Q: What does LAK give for ordered Si$_{2.5}$Ge$_{0.5}$P$_{4}$ in Cc?
A: The effective mass of electrons is 0.50 m0.

Q: What does DFT (PBE) give for NaLaTi$_{2}$O$_{6}$ in Pmm2 (P = 5 GPa) (remark: doubtful)?
A: The effective mass of electrons is 0.56 m0.

Q: What does DFT (PBE) give for Ga2SiO5 in Pnnm (-0.5% biaxial strain in the (010) plane)?
A: The effective mass of electrons is 0.35 m0.

Q: What does DFT (PBE) give for MgLa2O4 in I4/mmm (+1.6% biaxial strain in the (001) plane, other dimensions held)?
A: The effective mass of electrons is 0.66 m0.

Task: estimate the DFT (PBEsol) result for AlNbO$_{4}$ in P$\bar{4}$m2 (remark: doubtful).
Answer: effective mass of electrons 0.69 m0

Q: What does DFT (r2SCAN) give for SnGeO4 in R-3m?
A: The effective mass of electrons is 0.33 m0.

Q: What does PBE+SOC give for ordered Zn$_{0.5}$Cd$_{0.5}$Se in P3m1?
A: The effective mass of electrons is 0.09 m0.

Q: What does DFT (r2SCAN) give for ordered Si$_{0.5}$Ge$_{2.5}$N$_{4}$ in I$\bar{4}$ ((001) plane strained biaxially by -1%)?
A: The effective mass of electrons is 0.25 m0.

Task: estimate the vdW-DF-cx result for SrLaGaO4 in I4mm (-1.5% biaxial strain in the (110) plane).
Answer: effective mass of electrons 0.72 m0

Q: What does WC give for rhombohedral Al$_{4}$C$_{3}$ in R$\bar{3}$m ((11$\bar{2}$0) plane strained biaxially by +3.6%) (remark: doubtful)?
A: The effective mass of electrons is 0.35 m0.

Task: estimate the r2SCAN+rVV10 result for PbLa$_{2}$TiO$_{6}$ in R32 (P = 6 GPa).
Answer: effective mass of electrons 2.94 m0

Q: What does DFT (PBE) give for CsInCl$_{2}$ in Cmcm (in the CsAgCl$_{2}$ lattice)?
A: The effective mass of electrons is 0.74 m0.

Task: estimate the DFT-LDA result for GaInY2N4 in P2/m (remark: doubtful).
Answer: effective mass of electrons 0.24 m0

Q: What does PBE+D3(BJ) give for Se$_{5}$S in C2?
A: The effective mass of electrons is 0.13 m0.

Q: What does PW91 give for Li$_{2}$AgCl$_{3}$ in Immm ((100) plane strained biaxially by +1.6%)?
A: The effective mass of electrons is 0.44 m0.

Task: estimate the revPBE result for Al$_{3}$PAs$_{2}$ in P3m1.
Answer: effective mass of electrons 0.33 m0

Q: What does DFT (r2SCAN) give for AlInO3 in R-3?
A: The effective mass of electrons is 0.30 m0.

Q: What does GLLB-SC give for Ba$_{2}$SrSi$_{6}$N$_{2}$O$_{12}$ in P3?
A: The effective mass of electrons is 0.49 m0.

Q: What does DFT (PBEsol) give for YScInN$_{3}$ in I4mm (+2% equibiaxial strain in (100), other strain components zero) (remark: doubtful)?
A: The effective mass of electrons is 0.29 m0.

Task: estimate the DFT (PBE) result for wurtzite MgTe in P6$_{3}$mc ((0001) plane strained biaxially by -1.5%).
Answer: effective mass of electrons 0.17 m0

Q: What does DFT (PBEsol) give for GaMgInO4 in R3m?
A: The effective mass of electrons is 0.24 m0.

Q: What does DFT (PBEsol) give for InAl$_{2}$As$_{2}$Sb in Imm2 (uniaxial strain ∥ [001]: -3%)?
A: The effective mass of electrons is 0.06 m0.

Q: What does DFT (r2SCAN) give for ZnSiO$_{3}$ in Cm?
A: The effective mass of electrons is 0.34 m0.

Task: estimate the rev-vdW-DF2 result for Sc$_{2}$GeSb$_{2}$Se$_{7}$ in P$\bar{3}$m1 ((0001) plane strained biaxially by +1.5%).
Answer: effective mass of electrons 0.26 m0